Simulation summary

Formula  Case  Functional  Remark  Segregation energy from a substitutional site in bulk Au (negative if bound) [eV]
Cl impurity at the Σ5 (210)[001] symmetric tilt grain boundary in face-centered cubic Au  substituting for Au 1.9 Å from the boundary plane, one solute atom per 0.76 nm²  DFT-r2SCAN  this method missed its lab check  -0.54